Relaxed structures from a DFT study of these cases:
- a Ge dangling bond (backed by two Ge and one O) with B in place of the Ge near the interface of GeO2 on Ge(001)
- a Ge dangling bond (backed by two Ge and one O) near the interface of GeO2 on Ge(001)

They can include metastable forms and reference structures, such as a clean host or a free molecule. Learned potentials proposed many of the starting structures, and made any amorphous part.

A periodic cell (BGe123H5O63), relaxed in r2SCAN:
192
Lattice="11.3532 0 0 0 11.3532 0 0.4811 -0.3806 28.5721" pbc="T T T"
O 4.987 4.868 0.125
H 4.34 9.319 0.067
O 5.785 0.59 0.57
O 3.157 2.842 0.833
O 8.576 8.243 0.795
H 11.138 5.44 1.013
Ge 7.205 1.373 1.32
Ge 2.032 7.445 1.296
Ge 9.761 9.484 1.323
Ge 1.973 1.662 1.462
Ge 4.275 4.045 1.526
Ge 10.178 4.375 1.541
Ge 3.86 9.187 1.495
Ge 7.449 7.128 1.666
Ge 0.194 8.407 2.667
Ge 3.053 11.192 2.727
Ge 8.597 11.198 2.662
Ge 0.177 2.765 2.768
Ge 5.913 2.8 2.837
Ge 2.939 5.647 2.766
Ge 5.731 8.37 2.866
Ge 8.74 5.613 3.036
Ge 10.065 1.277 4.099
Ge 4.489 1.271 4.174
Ge 1.545 4.212 4.212
Ge 1.519 9.891 4.162
Ge 7.182 9.872 4.187
Ge 7.257 4.183 4.324
Ge 4.393 6.923 4.289
Ge 10.214 7.06 4.28
Ge 3.017 2.739 5.548
Ge 8.705 2.705 5.614
Ge 2.957 8.436 5.596
Ge 8.674 8.47 5.584
Ge 0.108 11.269 5.602
Ge 0.193 5.597 5.706
Ge 5.81 5.559 5.723
Ge 5.85 11.27 5.677
Ge 1.565 1.346 6.982
Ge 7.267 7.039 7.026
Ge 4.394 9.836 7.035
Ge 7.283 1.327 7.073
Ge 4.392 4.117 7.079
Ge 10.094 4.151 7.054
Ge 1.601 7.021 7.091
Ge 10.063 9.861 7.058
Ge 2.971 -0.076 8.417
Ge 8.659 5.596 8.435
Ge 8.674 -0.084 8.505
Ge 0.177 2.742 8.458
Ge 5.843 2.729 8.479
Ge 3.003 5.577 8.495
Ge 5.837 8.432 8.457
Ge 11.493 8.429 8.466
Ge 4.392 1.314 9.864
Ge 10.119 1.331 9.9
Ge 1.574 4.153 9.909
Ge 7.247 4.193 9.867
Ge 4.441 7.003 9.891
Ge 10.069 6.997 9.878
Ge 1.577 9.858 9.857
Ge 7.234 9.851 9.907
Ge 5.773 -0.098 11.302
Ge 11.535 -0.107 11.31
Ge 3.017 2.731 11.32
Ge 8.695 2.799 11.262
Ge 5.824 5.567 11.321
Ge 11.486 5.578 11.293
Ge 8.66 8.422 11.309
Ge 3.014 8.454 11.269
Ge 7.202 1.406 12.601
Ge 1.583 7.024 12.64
Ge 1.622 1.28 12.741
Ge 7.222 7.004 12.72
Ge 10.119 9.822 12.722
Ge 4.399 4.168 12.775
Ge 10.093 4.167 12.753
Ge 4.376 9.851 12.781
Ge 8.62 -0.013 13.937
Ge 0.244 2.735 14.114
Ge 2.917 5.612 14.115
Ge 8.683 5.655 14.138
Ge 11.572 8.371 14.143
Ge 5.854 2.739 14.169
Ge 5.786 8.399 14.158
Ge 2.979 -0.112 14.287
Ge 10.105 1.27 15.394
Ge 7.306 9.877 15.367
Ge 7.264 4.238 15.555
Ge 1.493 4.278 15.611
Ge 10.244 6.894 15.607
Ge 4.268 7.032 15.593
Ge 4.477 1.305 15.658
Ge 1.549 9.757 15.737
B 11.059 5.097 16.423
Ge 9.179 8.899 16.581
Ge 8.987 2.967 16.74
Ge 10.89 10.751 16.749
Ge 5.954 -0.22 16.938
Ge 3.266 3.093 16.914
Ge 5.615 5.484 16.883
O 10.256 4.278 17.069
Ge 2.909 8.312 17.272
O 4.489 4.253 17.51
H 6.825 0.611 17.884
O 6.329 6.467 18.187
O 8.438 8.784 18.203
O 8.613 2.299 18.322
O 10.817 0.082 18.406
O 2.578 2.413 18.4
O 2.032 7.183 18.436
Ge 4.621 9.69 18.414
O 10.636 7.254 19.303
O 3.865 11.052 19.27
O 6.741 3.947 19.537
O 1.114 9.488 19.478
Ge 0.934 7.757 19.692
Ge 9.226 8.262 19.668
O 5.49 8.761 19.669
Ge 8.258 3.096 19.828
Ge 6.328 7.229 19.765
Ge 11.174 10.601 19.892
Ge 2.63 2.973 20.049
O 9.634 4.092 20.206
O 3.834 4.214 20.265
O 1.111 3.757 20.378
O 7.94 7.41 20.462
O 9.834 9.659 20.544
Ge 5.495 4.421 20.706
Ge 3.961 0.233 20.917
O 0.435 0.414 21
O 5.617 6.143 20.958
O 2.932 1.625 21.112
O 8.032 1.919 21.092
O 5.616 0.662 21.298
Ge 10.986 3.845 21.291
O 1.24 7.418 21.387
O 3.486 10.25 21.924
Ge 6.575 1.897 22.068
O 5.867 3.501 22.147
O 10.951 5.259 22.272
O 10.702 2.55 22.408
Ge 11.354 0.948 22.601
O 5.694 8.432 22.58
Ge 0.45 6.67 22.777
O 10.145 -0.126 23.203
Ge 4.436 9.521 23.188
O 10.468 7.532 23.574
O 1.356 0.946 23.702
O 7.021 1.523 23.696
O 3.401 2.889 23.656
O 7.719 6.439 23.698
Ge 6.133 7.199 23.776
O 1.736 6.274 23.899
O 4.693 6.162 23.976
H 3.913 3.587 24.081
O 3.244 8.652 24.123
O 5.054 10.853 24.14
Ge 6.601 0.112 24.63
Ge 2.093 2.246 24.61
Ge 9.255 6.738 24.599
Ge 3.211 6.963 24.566
O 7.959 10.363 24.597
O 0.904 3.505 24.832
Ge 9.574 -0.297 24.852
O 10.02 5.264 25.153
O 6.049 8.262 25.18
H 9.576 0.992 25.649
O 10.488 9.767 25.574
Ge 11.233 4.312 25.981
O 8.754 7.656 26.019
O 2.77 1.564 26.07
O 6.462 0.692 26.276
O 3.111 6.734 26.299
Ge 7.114 8.034 26.533
O 1.708 10.199 26.484
O 10.381 3.018 26.813
O 0.466 7.728 26.925
Ge 11.54 9.448 26.903
Ge 2.661 0.164 27.094
O 0.907 5.091 27.177
O 6.412 6.623 27.28
Ge 1.752 6.629 27.431
O 4.217 10.79 27.429
O 6.927 9.476 27.507
Ge 5.956 10.959 27.54
O 8.099 4.345 27.671
Ge 9.351 3.235 28.228
Ge 6.946 5.429 28.45
O 10.819 9.925 28.43
O 1.793 0.629 28.539
O 8.616 1.654 28.532

A periodic cell (BGe123H5O63), relaxed in HSE06:
192
Lattice="11.3532 0 0 0 11.3532 0 0.4811 -0.3806 28.5721" pbc="T T T"
O 8.152 2.035 0
H 4.313 9.338 0.078
O 4.989 4.883 0.158
O 5.805 0.569 0.559
O 8.58 8.254 0.824
O 3.156 2.846 0.865
H 11.155 5.443 1.028
Ge 7.201 1.36 1.329
Ge 2.028 7.437 1.305
Ge 9.767 9.488 1.345
Ge 1.972 1.664 1.472
Ge 4.273 4.047 1.542
Ge 10.185 4.38 1.547
Ge 3.851 9.186 1.512
Ge 7.452 7.132 1.669
Ge 0.192 8.4 2.679
Ge 3.043 11.191 2.74
Ge 8.595 11.198 2.677
Ge 0.174 2.764 2.774
Ge 5.908 2.79 2.842
Ge 2.935 5.647 2.777
Ge 5.729 8.367 2.872
Ge 8.737 5.611 3.04
Ge 10.064 1.276 4.106
Ge 4.483 1.268 4.182
Ge 1.54 4.209 4.218
Ge 1.514 9.885 4.171
Ge 7.177 9.869 4.194
Ge 7.254 4.176 4.325
Ge 4.391 6.923 4.295
Ge 10.211 7.055 4.288
Ge 3.014 2.737 5.551
Ge 8.703 2.703 5.616
Ge 2.955 8.435 5.599
Ge 8.67 8.467 5.586
Ge 0.103 11.265 5.607
Ge 0.189 5.594 5.71
Ge 5.808 5.554 5.722
Ge 5.846 11.267 5.682
Ge 1.562 1.343 6.982
Ge 7.264 7.034 7.024
Ge 4.391 9.833 7.038
Ge 7.281 1.325 7.073
Ge 4.388 4.114 7.079
Ge 10.091 4.148 7.056
Ge 1.599 7.019 7.091
Ge 10.057 9.857 7.06
Ge 2.966 -0.078 8.415
Ge 8.655 5.594 8.433
Ge 8.67 -0.086 8.505
Ge 0.174 2.738 8.457
Ge 5.84 2.727 8.476
Ge 3 5.574 8.493
Ge 5.835 8.428 8.453
Ge 11.489 8.426 8.464
Ge 4.389 1.312 9.859
Ge 10.116 1.328 9.897
Ge 1.572 4.15 9.905
Ge 7.243 4.191 9.862
Ge 4.438 7 9.886
Ge 10.065 6.995 9.874
Ge 7.231 9.848 9.902
Ge 1.572 9.856 9.852
Ge 5.769 -0.102 11.295
Ge 11.53 -0.111 11.304
Ge 3.014 2.729 11.315
Ge 8.692 2.798 11.254
Ge 5.818 5.564 11.314
Ge 11.483 5.575 11.287
Ge 8.657 8.42 11.304
Ge 3.011 8.453 11.26
Ge 7.199 1.403 12.589
Ge 1.582 7.022 12.628
Ge 1.62 1.275 12.731
Ge 10.091 4.164 12.744
Ge 7.216 7.002 12.709
Ge 10.116 9.82 12.717
Ge 4.396 4.165 12.768
Ge 4.371 9.849 12.771
Ge 8.617 -0.012 13.926
Ge 0.243 2.733 14.101
Ge 2.913 5.612 14.106
Ge 8.679 5.652 14.121
Ge 5.781 8.396 14.146
Ge 11.572 8.368 14.13
Ge 5.85 2.732 14.155
Ge 2.975 -0.116 14.275
Ge 10.101 1.272 15.38
Ge 7.301 9.877 15.35
Ge 7.26 4.232 15.533
Ge 4.471 1.304 15.642
Ge 1.489 4.274 15.597
Ge 10.24 6.892 15.585
Ge 4.265 7.034 15.583
Ge 1.546 9.755 15.72
B 11.054 5.096 16.401
Ge 9.181 8.901 16.554
Ge 8.986 2.971 16.726
Ge 10.889 10.753 16.73
Ge 5.95 -0.219 16.922
Ge 3.26 3.089 16.897
Ge 5.614 5.477 16.859
O 10.25 4.281 17.043
Ge 2.906 8.319 17.258
O 4.488 4.247 17.468
H 6.826 0.616 17.862
O 6.346 6.435 18.164
O 8.45 8.778 18.173
O 8.607 2.31 18.305
O 10.833 0.068 18.389
O 2.575 2.419 18.383
O 2.03 7.203 18.421
Ge 4.622 9.689 18.397
O 10.637 7.271 19.282
O 3.887 11.036 19.279
O 6.755 3.94 19.541
O 1.11 9.485 19.485
Ge 9.224 8.267 19.64
O 5.498 8.733 19.616
Ge 6.336 7.212 19.729
Ge 0.931 7.759 19.678
Ge 8.265 3.088 19.818
Ge 11.176 10.602 19.881
Ge 2.636 2.958 20.032
O 9.647 4.067 20.203
O 3.85 4.184 20.24
O 1.119 3.727 20.381
O 7.942 7.409 20.423
O 9.827 9.665 20.507
Ge 5.501 4.414 20.69
Ge 3.978 0.224 20.919
O 5.617 6.135 20.916
O 0.43 0.399 21
O 2.948 1.613 21.087
O 8.029 1.919 21.081
O 5.62 0.673 21.304
Ge 10.996 3.825 21.285
O 1.216 7.403 21.367
O 3.515 10.25 21.934
Ge 6.582 1.903 22.063
O 5.875 3.502 22.128
O 10.98 5.232 22.267
O 10.71 2.528 22.394
Ge 11.377 0.94 22.601
O 5.688 8.41 22.582
Ge 0.447 6.659 22.762
O 10.205 -0.15 23.23
Ge 4.452 9.512 23.197
O 10.456 7.497 23.561
O 1.385 0.977 23.684
O 7.012 1.537 23.693
O 3.408 2.925 23.679
O 7.71 6.417 23.69
Ge 6.128 7.177 23.767
O 1.74 6.295 23.876
O 4.685 6.155 23.977
H 3.925 3.612 24.108
O 3.269 8.646 24.136
O 5.089 10.835 24.137
Ge 6.615 0.127 24.629
Ge 2.107 2.261 24.617
Ge 9.243 6.712 24.585
Ge 3.209 6.959 24.564
O 7.976 10.394 24.586
Ge 9.592 -0.296 24.861
O 0.908 3.499 24.864
O 10.017 5.253 25.154
O 6.056 8.234 25.166
H 9.599 1.007 25.636
O 10.459 9.773 25.638
Ge 11.224 4.308 25.99
O 8.737 7.633 25.994
O 2.779 1.569 26.068
O 6.466 0.683 26.277
O 3.092 6.714 26.289
Ge 7.11 8.018 26.521
O 1.69 10.242 26.482
O 10.371 3.025 26.827
Ge 11.549 9.466 26.931
O 0.497 7.757 26.965
Ge 2.668 0.179 27.095
O 0.877 5.11 27.181
O 6.422 6.616 27.284
Ge 1.754 6.624 27.438
O 4.22 10.801 27.423
O 6.905 9.462 27.48
Ge 5.956 10.951 27.534
O 8.088 4.328 27.706
Ge 9.351 3.23 28.243
O 1.813 0.644 28.54
Ge 6.944 5.429 28.457
O 10.855 9.926 28.47
